compound & system & theory & remark & result \\
\hline
splitting of Si(CH$_{3}$)$_{3}$(OH)* into co-products Si(CH$_{3}$)$_{2}$(OH)* and CH$_{3}$* on the (0001) face of ruthenium & - & r2SCAN+rVV10//rev-vdW-DF2 & the same calculation in rev-vdW-DF2 missed its lab check & activation barrier from the adsorbed reactant 0.76 eV; energy of the transition state relative to the gas-phase reactant -0.35 eV \\
the reaction CH2CHCH* → CHCHCH* + H* on Rh(211) & - & optB88-vdW//rev-vdW-DF2 & the same calculation in rev-vdW-DF2 missed its lab check & activation barrier from the adsorbed reactant 0.57 eV \\
the reaction SiH2Br* → SiH2* + Br* on Si-terminated hexagonal MoSi2(10-11) & - & RPBE//rev-vdW-DF2 & - & activation barrier from the adsorbed reactant 0.07 eV \\
TaH$_{2}$* → TaH* + H* on the Si-terminated TaSi$_{2}$(10$\bar{1}$2) surface & - & optB88-vdW//rev-vdW-DF2 & the same calculation in rev-vdW-DF2 missed its lab check; the surface itself rearranges & activation barrier from the adsorbed reactant 0.58 eV \\
scission of surface-bound CH$_{2}$CH into surface-bound CH$_{2}$ and CH on the N/Ti termination of TiN(100) & - & rev-vdW-DF2 & this method missed its lab check & activation barrier from the adsorbed reactant 2.22 eV \\
F-transfer step from adsorbed CF$_{3}$C(O)O to the Cu(111) surface, CF$_{3}$C(O)O* → CF$_{2}$C(O)O* + F* & - & r2SCAN+rVV10//rev-vdW-DF2 & the same calculation in rev-vdW-DF2 missed its lab check & activation barrier from the adsorbed reactant 1.27 eV \\
the reaction N(CH3)2* → CH3NCH2* + H* on Al-terminated γ-TiAl(110) & - & rev-vdW-DF2 & this method missed its lab check & activation barrier from the adsorbed reactant 1.21 eV \\
the reaction Co(CH3CH(CH3)NC(CH2)NCH(CH3)CH3)* → Co* + CH3CH(CH3)NC(CH2)NCH(CH3)CH3* on Si-terminated CoSi2(111) & - & rev-vdW-DF2 & this method missed its lab check; the saddle has no imaginary mode on a rigid slab; DFT didn't follow the whole path; the saddle is mainly another motion than the bond's breaking & activation barrier from the adsorbed reactant 1.24 eV \\
O-transfer step from adsorbed MoO$_{2}$Br to the Mo(110) surface, MoO$_{2}$Br* → MoOBr* + O* & - & rev-vdW-DF2 & this method missed its lab check; the saddle has no imaginary mode on a rigid slab; the saddle is mainly another motion than the bond's breaking & activation barrier from the adsorbed reactant 0.34 eV \\
the reaction CH2CNHC* → CH2CNC* + H* on Ni(111) & - & rev-vdW-DF2 & this method missed its lab check & activation barrier from the adsorbed reactant 1.18 eV \\
C$_{2}$H$_{5}$* → CH$_{3}$* + CH$_{2}$* on Al-terminated RuAl(100) & - & rev-vdW-DF2 & this method missed its lab check & activation barrier from the adsorbed reactant 2.32 eV \\
elementary step MoO$_{2}$(NH)Br$_{2}$* → MoO$_{2}$Br$_{2}$* + NH* on the Mo/N termination of β-Mo$_{2}$N(001) & - & optB88-vdW//rev-vdW-DF2 & the same calculation in rev-vdW-DF2 missed its lab check & activation barrier from the adsorbed reactant 1.29 eV \\
the reaction CH3C(CH2)OH* → CH3C(CH)OH* + H* on Ni/Si-terminated NiSi(111) & - & rev-vdW-DF2 & this method missed its lab check & activation barrier from the adsorbed reactant 1.43 eV; energy of the transition state relative to the gas-phase reactant -0.32 eV \\
CCN(a) → CN(a) + C(a) on a tetragonal WSi$_{2}$(112) slab terminated by Si & - & rev-vdW-DF2 & this method missed its lab check & activation barrier from the adsorbed reactant 1.72 eV \\
the reaction Al(C2H5)(Cp)* → Al(Cp)* + C2H5* on Al/Rh-terminated RhAl(110) & - & r2SCAN+rVV10//rev-vdW-DF2 & the same calculation in rev-vdW-DF2 missed its lab check & activation barrier from the adsorbed reactant 1.23 eV \\
reaction Cu(hfac)(vtms)* → Cu(CF3C(O)CC(CF3)O)(vtms)* + H* on Al-terminated θ-CuAl2(001) precovered with 5.5 CH3 per nm² & 1.83 nm² cell, hfac: hexafluoroacetylacetonate, vtms: vinyltrimethylsilane, SiC5H12 & optB88-vdW//rev-vdW-DF2 & the same calculation in rev-vdW-DF2 missed its lab check on clean surfaces' barriers; the surface itself rearranges; the layer rearranges into a higher form than its reference, and a lower one may exist; it may split as it lands & activation barrier from the adsorbed reactant 2.20 eV \\